CsB5O8 in P21/c, (001) surface, ending in half a plane of O over 2 O, half a plane of B, B, half a plane of B, half a plane of O and O / r²SCAN / surface formation energy: 0.20 J/m^2
Hf3Pd4P3 in Pnma, (101) facet, top layer Pd (out of PdP), then Hf, Pd, P (out of PdP) and PdP / r²SCAN / surface formation energy: 1.73 J/m^2
NdZnSn in P6_3/mmc, (0001) facet, top layer half a layer of Nd, then Sn / r²SCAN / surface formation energy: 1.25 J/m^2
TbPS4 in I4_1/acd, (213) facet, top layer S (out of PS), then 2 S (out of Tb2S2), S, 2 S, 2 Tb (out of Tb2S2), P (out of PS) and P3S3 / r²SCAN / surface formation energy: 0.29 J/m^2
Ca2SnSe3 in P-3m1, (0001) facet, top layer half a layer of Sn, then Se / r2SCAN+rVV10 / surface formation energy: 0.38 J/m^2
Te3SeO8 in P-1, (101) facet, top layer Te, then O / r2SCAN+rVV10 / surface formation energy: 0.64 J/m^2
ZrRhGe in Pnma, (001) facet, top layer Rh, then Ge / r²SCAN / surface formation energy: 2.08 J/m^2
Ta2NiP in P2_1/m, (10-1) facet, top layer P, then Ta / r²SCAN / surface formation energy: 2.79 J/m^2
pyrite FeS2 in Pa-3, (111) facet, top layer 3 S, then S / r²SCAN / surface formation energy: 1.82 J/m^2
Na3Ca3InP4 in P6_3mc, (10-10) facet, top layer Ca, then 2 Na / r²SCAN / surface formation energy: 0.48 J/m^2
Zr2PdSb3 in P-4m2, (100) facet, top layer half a layer of ZrSb2, then ZrPdSb / r²SCAN / surface formation energy: 1.26 J/m^2
NiSbF in Pmmn, (100) facet, top layer half a layer of NiSbF, then NiSbF / r²SCAN / surface formation energy: 0.37 J/m^2